r²SCAN+U predicts that La3ScO6 (P21/m) (without spin polarization) has a formation energy of -3.80 eV per atom. r²SCAN+U predicts that ScTaO3 (C2) (no spin) has a formation energy of -3.06 eV per atom. r²SCAN+rVV10 predicts that CoCu2GeAs3 (P-1) has a formation energy of -0.08 eV per atom. r²SCAN+U gives CoIrO3 (C2/m) a formation energy of -1.00 eV per atom. r²SCAN predicts that U2TiC2 (P2/c) has a formation energy of -0.48 eV per atom. r²SCAN+U gives CeTm2O4 (C2/m) a formation energy of -3.73 eV per atom. HSE predicts that Rb3Fe2GaO6 (P21) has a formation energy of -1.78 eV per atom. r²SCAN+U predicts that Ca4TiO5 (Cmcm) has a formation energy of -3.04 eV per atom.